According to r2SCAN, rhombohedral Ag₆Ga (space group No. 166) has a ħω_p (intraband, unscreened) of 7.93 eV, a minimum unscreened plasma energy over polarizations of 7.63 eV, a −ε′/ε″ (633 nm) of 3.5, an absorptance averaged over the solar spectrum in the opaque limit of 17 %, a T_lum (film thickness 10 nm) of 48 % and a hyperbolic bandwidth of 0.00 eV. At the r2SCAN+rVV10 level, cubic La₆Al₂ON (space group No. 225) (remark: metallic, and in good metals electrons carry most of the heat) shows a B/G of 1.61, a longitudinal wave velocity of 4.70 km s⁻¹, a transverse speed of sound of 2.74 km s⁻¹, a v_m of 3.04 km s⁻¹, a Debye temperature (Θ_D) of 307 K and a glass limit of κ_lat of 0.65 W/m-K. According to r2SCAN+rVV10, C10H8Cl2N2OSV (space group P-1) has a C 2p electron count per atom (filled states) of 2.6, a barycentre of the filled part of the C 2p band referenced to the valence band edge E_v of -5.71 eV, an O 2p electron count per atom (filled states) of 4.5, a barycentre of the filled part of the O 2p band referenced to the valence band edge E_v of -3.96 eV, a S 3p electron count per atom (filled states) of 3.9 and a barycentre of the filled part of the S 3p band referenced to the valence band edge E_v of -3.76 eV. According to r2SCAN, tetragonal V₂Co₂Pt (space group No. 127) has a ħω_p (intraband, unscreened) of 2.37 eV, a minimum unscreened plasma energy over polarizations of 1.98 eV, an energy of the lowest plasmon mode of 11.59 eV, an absorptance averaged over the solar spectrum in the opaque limit of 37 %, a T_lum (film thickness 10 nm) of 8 % and a hyperbolic bandwidth of 0.00 eV. At the r2SCAN level, orthorhombic Co₃Zn₅ (space group No. 65) shows a colour parameter L* of 74, a redness (a*) of -1, a color parameter b* of -2 and a chroma (C*_ab) of 2. According to r2SCAN+rVV10, AgCd2GaSe4 (space group Pm) has a plasma frequency ω_p of 0.48 eV, an rms electron group velocity at E_F of 2.00 ×10⁵ m/s, a resistivity–mean free path product (ρλ) of 535 ×10⁻¹⁶ Ω m², a plasma frequency along the direction where it is lowest of 0.39 eV, a maximum plasma frequency of 0.60 eV and a ρλ product along the best axis of 310 ×10⁻¹⁶ Ω m². According to r2SCAN+rVV10, tetragonal CsCaI₂Br (space group No. 123) has a calculated smallest direct gap of 4.54 eV and a calculated band-gap energy (incl. SOC) of 4.06 eV. At the r2SCAN+rVV10 shifted to the HSE06 gap level, monoclinic Rb₃ScS₃ (space group No. 12) shows a n at 589 nm along the indicatrix axis 30° from the crystallographic c axis of 1.87, a n_b(589 nm) of 1.94 and a refractive index at 589 nm for light polarized at 42° to a of 1.96.